| Crystal | Symmetry | Functional | Voigt–Reuss–Hill shear modulus [GPa] | Modulus of elasticity (Hill average) [GPa] | Largest normal-mode wavenumber at the simulation cell's Brillouin-zone center [cm^-1] | ν_VRH | Longitudinal sound velocity v_l (polycrystalline) [km s⁻¹] | Shear sound speed (polycrystalline) [km s⁻¹] |
|---|---|---|---|---|---|---|---|---|
| CoRu2Si3Ti3 | Amm2 | SevenNet-0 (machine-learned potential) | 39.32 | 110.4 | 425.0 | 0.404 | 6.152 | 2.464 |